First-principles data

amorphous mixed oxide of indium, gallium and zinc in the atomic proportions 4:1:1, In atom (bonded to 6 O; 3.63 Å from the defect) at interstitial H (charge -1; as H on metal; nearest metals In at 1.9 Å, In at 2.2 Å, In at 2.5 Å, In at 2.6 Å and Zn at 3.2 Å) by DFT-r2SCAN (remark: such values missed their lab check, which had only other elements; a learned potential made the glass; usually not the lowest form at this charge; includes a lasting rearrangement of the glass) → quadrupole coupling constant C_Q of ¹¹⁵In 195 MHz, quadrupolar asymmetry parameter ηQ 0.68
clean Cu(111) surface, reaction Ta(NMe2)5 → C10H29N5Ta* + H* (by C-H scission; Ta(NMe2)5 = pentakis(dimethylamido)tantalum) at a full inhibitor layer of acetylacetone (enol) (bound by Hacac → C5H7O2* + ½ H2; 2.7 per nm²), 1.48 nm² periodic slab, gas held at 10 Pa by transition-state theory on r2SCAN+rVV10 (remark: not checked against measurements; a product has no bond to the surface, and might desorb; an unconfirmed saddle; assumes that the H is carried off; the inhibitors move aside, over an unknown barrier; with estimated vibrations) → log10(net TOF / s⁻¹) at 150 °C, without competing reactions -10.9, log10(net TOF / s⁻¹) at 250 °C, without competing reactions -9.2, log10(net TOF / s⁻¹) at 350 °C, without competing reactions -8.0